crystal & space group & system & functional & remark & result \\
\hline
amorphous SiO2 with 4.1 OH per nm² & - & band of the bend of OH bonded to Si (the 2nd highest in wavenumber of 3 such; 2 modes per cell) at the reacting site before the step O-H* + O-MoOCl3* → (O)2MoOCl2* + HCl (earlier: MoOCl4 binds at O-H and loses Cl as HCl), 1.5 nm² cell & r2SCAN+rVV10 & not checked against measurements; one small patch, and a learned potential made the glass & per-cell infrared absorption intensity for light polarized normal to the surface 6.6 km/mol \\
inward diffusion of H at the TiN(100) surface & - & adsorbed hydrogen at 9.8 atoms per nm² (7 per cell), only the most loosely bound atom below the surface, moving from its most favorable site at most 2.15 Å deep to the most favorable one between 2.15 and 4.3 Å deep & BEEF-vdW on rescaled rev-vdW-DF2 geometries & not checked against measurements; metastable, as a structure with two adatoms bonded lies lower; not the effective barrier, as the route passes a lower minimum that would trap the atom & ETS − EIS without zero-point energy 1.58 eV \\
a-InGaO (In:Ga = 1:1) & - & O atom (neighbours Ga at 1.83 Å (which has 4 O), Ga at 1.92 Å (4 O), Ga at 1.96 Å (3 O); 3.3 Å from the defect) at an O vacancy (charge 0; the missing O was bonded to 3 In and 1 Ga; nearest metals Ga at 1.6 Å, In at 2.1 Å, In at 2.6 Å, In at 2.6 Å and Ga at 3.6 Å), broadening = 1 eV, energy calibrated to expt. ZnO peak & r2SCAN with half a core hole & not checked against measurements; a learned potential made the glass & peak photoabsorption cross section in the single-peaked O K-edge spectrum 1.21 Mb \\
the gas-phase silylation MoO2I2 + SiHCl3 → MoO2(SiCl3)I + HI & - & - & transition-state theory with Eckart tunneling on PW6B95-D3(BJ)//ωB97X-D3(BJ) & not checked against measurements & log10 k_HPL at 100 °C (k in cm³/molecule/s) -37.0; log10 k_HPL at 200 °C (k in cm³/molecule/s) -32.3; log10 k_HPL at 300 °C (k in cm³/molecule/s) -29.2; log10 k_HPL at 400 °C (k in cm³/molecule/s) -27.0 \\
hydroxylated (-111) face of monoclinic-phase ZrO2 bearing 4.5 bridging OH groups per square nanometer & - & C atom (bonded to H, O and C, and to O of the surface) of intact adsorbed MeCHO, surface coverage 0.75 nm⁻² & r2SCAN ΔSCF on r2SCAN+rVV10 geometries & its lab check passed, but had no case like this; a bond of the surface opens & C 1s core-level binding energy (CLBE, from the surface's pre-adsorption vacuum level, aligned to one measured peak) 292.50 eV \\
rhombohedral lanthanum aluminate & R-3c, #167 & hafnium-silicon pair (Hf_Al–Si_Al), in the q = +2 charge state & r²SCAN & such values missed their lab check, which had only other elements & La 3d XPS binding energy shift from the pristine host (initial-state approximation, one atom 4.6 Å away from the defect center) 0.13 eV; mean initial-state La 3d binding energy shift of 2 atoms at 4.7 Å from the defect centre, relative to the pristine crystal 0.14 eV \\
unpassivated Pt(111) surface & - & reaction BCl3 → BCl2* + Cl* (dissociative adsorption), A = 1.07 nm² per surface cell & r2SCAN+rVV10 & its electronic state is in doubt & Bader net atomic charge on the reacting B atom, transition state 1.67 e; Bader net atomic charge on the reacting Cl atom, transition state -0.37 e \\
rutile (titanium dioxide) & - & chromium substitutional on titanium (Cr_Ti), net spin moment: 0 μB for charge +2, 1 μB for charge +1 & r²SCAN & a lower electronic state was found; depends on the cell's size; the host also self-traps holes; such barriers missed their lab check, and real ones can be far lower & classical h⁺ capture barrier (CCD curve crossing, q_initial = +1) 0.13 eV; Marcus barrier for hole capture in charge state +1 0.11 eV \\
interstitial O near the interface of nitrided SiO2 on Si(110) & - & 1.9 Å into the Si from interface 1, bonded to 2 Si at charge 0 & TASK & one site in one model; shallow levels aren't counted & stable defect charge state q from VBM to CBM of Si 0.00 e \\
gaseous Sn(CH2Ph)Cl3 & - & name: (benzyl)trichlorotin & binary-encounter-Bethe (BEB) theory on G0W0 levels//ωB97X-D3(BJ) & not checked against measurements & electron-impact TICS at 70 eV 30.1 Å²; electron-impact TICS at 100 eV 28.8 Å²; electron-impact TICS at 200 eV 22.3 Å²; electron-impact TICS at 500 eV 12.8 Å²; electron-impact TICS at 1000 eV 7.69 Å² \\
a-InGaZnO (In:Ga:Zn = 1:3:6) & - & O atom (bonded to 1 In and 3 Zn; 3.40 Å from the defect) at an O vacancy (charge 0; the missing O was bonded to 4 Zn; nearest metals Zn at 1.6 Å, Zn at 1.8 Å, Zn at 1.9 Å, Zn at 2.6 Å and Ga at 3.5 Å) & r²SCAN & not checked against measurements; a learned potential made the glass; with the core hole its sign may differ & O 1s binding energy shift in the initial-state approximation, relative to the O mean in the pristine film 0.15 eV; initial-state contribution to the O 1s binding energy shift, referenced to the same atom with no defect present -0.08 eV \\
a-InGaZnO (In:Ga:Zn = 4:1:1) & - & H atom (of a hydroxyl; nearest O at 0.965 and 2.40 Å; its O has In at 2.28 Å (which has 6 O), In at 2.41 Å (6 O), In at 2.48 Å (6 O)) at interstitial H (charge +1; as a hydroxyl; nearest metals In at 2.7 Å, Zn at 2.7 Å, Zn at 2.8 Å, In at 2.8 Å and In at 2.9 Å) & HSE06 on r2SCAN geometries & such values missed their lab check, which had only other elements; a learned potential made the glass & nuclear quadrupole coupling constant C_Q of ²H 0.311 MHz; quadrupolar asymmetry parameter ηQ 0.04 \\
Hf0.75Zr0.25O2 (Pca2₁) doped with Ge at 6.25% of the cation sublattice & - & zero pressure, one Hf23Zr7Ge2O64 SQS & r2SCAN+rVV10 & - & effective coordination number of Ge 5.6; average bond distance of Ge to its bonded neighbors 1.918 Å; effective coordination number of Hf 6.5; average bond distance of Hf to its bonded neighbors 2.120 Å; effective coordination number of Zr 6.7; average bond distance of Zr to its bonded neighbors 2.139 Å \\
gallium arsenide & - & chlorine diffusing interstitially, path: the lowest for long-range travel, charge -1 & GGA-PBEsol & - & diffusion barrier 0.78 eV \\
boundary diffusion of Al in fcc Rh along the Σ11 (113)[1-10] symmetric tilt boundary & - & - & r²SCAN & this method missed its lab check & segregation energy referenced to the solute's lowest-energy site in bulk Rh (negative values favor segregation) -0.10 eV \\
the aqueous cleavage of the Si-Si bond of Si(SiH3)2(OH)-SiH3 (a cluster model of silicon) by NH3 & - & 3 further explicit waters, etchant at 1 mol/L, a second alternative to the lowest path found, associative path & DLPNO-CCSD(T)/CBS//B3LYP-D4 plus ωB97M-V/SMD solvation & this method missed its lab check; rough, as a constrained structure stands in for a saddle & activation free energy at 25 °C (largest rise from the reactants or any earlier minimum) 144.8 kJ mol⁻¹ \\
WN & Pm-3m & interstitial Hf & optB86b-vdW on r2SCAN geometries & not checked against measurements & solution energy of Hf relative to bulk Hf -1.53 eV \\
rutile MgF2 & P42/mnm & Bi on Mg's site & G₀W₀@r2SCAN + r2SCAN relaxation energies & spin-orbit coupling matters here, and is left out; an unsure finite-size correction; the carriers may be the host's own; a charge may not be stable; the host's gap may be too narrow; not converged with the cell's size; not checked against measurements & (1+/2+) CTL above the VBM 1.47 eV \\
gaseous BCl2(NC4H8) & - & name: dichloro(pyrrolidino)borane & binary-encounter-Bethe (BEB) theory on Hartree-Fock orbitals with an ωB97M-V threshold & not checked against measurements & electron energy E_max at peak ionization cross section 76 eV \\
single Ga atom on freestanding monolayer 1H-MoSe2 with a V_Mo defect & - & - & r2SCAN+rVV10 & not checked against measurements; the atom falls into the opening, which then holds it; leaving the opening costs more & trans-sheet penetration energy barrier measured from the as-landed position 0.00 eV \\
TiSi & Pnma & S trapped at a vacancy of Ti, S next to 1 Si and 4 Ti, host Si displaced off the lattice sites & r²SCAN & - & lowest of the three local vibrational mode energies of S (host atoms fixed) 32 meV; S LVM energy (middle of 3 modes, fixed host) 34 meV; highest S vibrational frequency ħω in the rigid-lattice approximation 44 meV \\
the reaction Mo(NH)I3* → Mo(HI)NI2* on Mo/N-terminated β-Mo2N(001) & - & - & harmonic transition-state theory on rev-vdW-DF2 & this method missed its lab check on barriers; only an estimate, as no saddle converged & log10(k_rev/s⁻¹) at 300 °C 8.7 \\
the reaction N2H4* → NH2NH* + H* on Ir(211) precovered with 1.6 (EtCp) per nm² & - & 1.82 nm² cell & harmonic transition-state theory on optB88-vdW//rev-vdW-DF2 & the same calculation in rev-vdW-DF2 missed its lab check on clean surfaces' barriers & decadic logarithm of the forward rate coefficient in s⁻¹ at 200 °C 8.3; decadic logarithm of the forward rate coefficient in s⁻¹ at 300 °C 9.1; decadic logarithm of the forward rate coefficient in s⁻¹ at 400 °C 9.6; log10 kb (s⁻¹ per site, unit coverages) at 300 °C 1.6 \\
gas-phase ion-pair formation e⁻ + LaCp2Br → LaCpBr⁺ + Cp⁻ + e⁻ & - & - & r2SCAN-D4//ωB97X-D3(BJ) & not checked against measurements & 0 K thermochemical limit for the reaction 7.70 eV \\
amorphous In-Ga oxide (In:Ga = 2:1) & - & O atom (bonded to 2 In and 1 Ga; 2.91 Å from the defect) at an O vacancy (charge +2; the missing O was bonded to 3 In; nearest metals In at 2.3 Å, In at 2.6 Å, Ga at 2.9 Å, In at 3.3 Å and Ga at 3.4 Å) & r²SCAN & not checked against measurements; a learned potential made the glass; without the cell's charged background, about 0.2 eV higher per unit of positive charge; with the core hole its sign may differ & O 1s binding energy shift in the initial-state approximation, relative to the O mean in the pristine film 0.15 eV; initial-state contribution to the O 1s binding energy shift, referenced to the same atom with no defect present 0.19 eV \\
hydroxylated hexagonal La2O3(0001), with 10.0 OH per nm² & - & Ti atom (in C4H13N2OTi; bonded to O and 2 N, and to 2 O of the surface) of the adsorbed product of the step O-Ti(NMe2)3* + H2O → O-Ti(NMe2)2(OH)* + HNMe2 (earlier: Ti(NMe2)4 binds at O-H and loses NMe2 as HNMe2), coverage 0.83 per nm² & r2SCAN ΔSCF on r2SCAN+rVV10 geometries & not checked against measurements; one of several forms of this termination; the surface is metastable, as it has a lower form; the product may have lower forms; less sure for a transition metal in a compound & initial-state part of the Ti 2p3/2 shift (relative to Ti bonded to 4 N in gaseous Ti(NMe2)4) -0.04 eV \\
alpha-alumina & - & hafnium-oxygen pair (Hf_Al–O_i), charge -1, atom: O with 2 Al at 1.79 to 1.83 Å, 1 Hf at 1.99 Å and 2 O at 2.16 to 2.21 Å, 2.0 Å from the defect & r2SCAN ΔSCF & such values missed their lab check & ΔBE(O 1s) vs. defect-free bulk -1.98 eV; O 1s BE shift due to initial-state effects, relative to the perfect lattice -1.77 eV; final-state relaxation contribution to the O 1s BE shift from the perfect-lattice value -0.21 eV \\
β-gallium oxide & C2/m, #12 & hafnium-vacancy pair (Hf_Ga–V_Ga), charge 0, spin 1, on the Ga site with 4 O at a mean 1.84 Å and the Ga site with 4 O at a mean 1.84 Å, about C2h symmetry, nucleus: Ga with 6 O at 1.92 to 2.08 Å, 1.98 Å from the atom with the most spin, mean of 4 alike & r2SCAN on HSE06 geometries & - & ⁶⁹Ga quadrupole coupling constant 11.9 MHz; net spin within the atom's Voronoi cell -0.007 electrons \\
beta-Si3N4 & P63/m & interstitial Na, charge +1, no free-carrier scattering, 1e20 defects/cm³, averaged over directions & r2SCAN + T-matrix and Boltzmann transport & this method missed its lab check on dopants that give free carriers; the defect's scattering is probably a little low; this method makes the pure crystal's conductivity far too high; rough, as an atom is too loosely held to be harmonic & phonon thermal conductivity at room temperature including only the defect's force-constant perturbation and not its mass 146 W/m·K \\
otherwise H-covered Ge(001)-2×1 & - & reaction GeCl4(g) → GeCl3* + Cl* (dissociative adsorption; GeCl3 goes to the Sn atom and Cl to the Ge atom) at neighbouring atoms of two dimers in one row (bare Ge and bare Sn), 2.56 nm² cell & transition-state theory on RPBE//r2SCAN+rVV10 & r2SCAN+rVV10 missed its lab check on barriers; a lower path may exist & common logarithm of the barrier-crossing frequency per free site, in s⁻¹, from the gas at 1 Torr and 300 °C -3.6; common logarithm of the barrier-crossing frequency per free site, in s⁻¹, from the gas at 1 Torr and 400 °C -2.8; common logarithm of the barrier-crossing frequency per free site, in s⁻¹, from the gas at 1 Torr and 500 °C -2.2 \\
Ge vacancy near the SiO2/relaxed Si0.25Ge0.75(001) interface & - & 4.7 Å from interface 2 on the Si0.25Ge0.75 side, at a site with 3 Ge and 1 Si nearest neighbours & HSE & one site in one model; one charge is only metastable; a nearby site is lower; a lower state of another sort isn't counted; includes a wider rearrangement of the stack; the carrier is trapped on other atoms nearby; this method missed its lab check & (+1/0) charge transition level above the VBM of Si0.25Ge0.75 -0.34 eV; (+1/0) charge transition level below the CBM of Si0.25Ge0.75 1.17 eV; +1/0 CTL referenced to the VBM of amorphous SiO2 4.03 eV; depth of the (+1/0) defect level below the conduction band edge of amorphous SiO2 3.44 eV \\
Si2Cl6 adsorbate on the NiSi(111) slab with mixed Ni–Si termination and a pre-existing Ni adlayer of 7.8 atoms/nm² & - & in-plane cell area 1.16 nm² & rev-vdW-DF2 & an adsorbed state may be short-lived & q_ads (Bader) -0.17 e; adsorption-induced work function change -0.74 eV; largest harmonic frequency of the adsorbed species 561 cm-1 \\